First-principles data

When CaZrN<sub>2</sub> (R-3m, #166) is calculated with diffusion Monte Carlo on cohesion (with LDA's fixed nodes), the diffusion Monte Carlo cohesive energy is 6.16 eV/atom.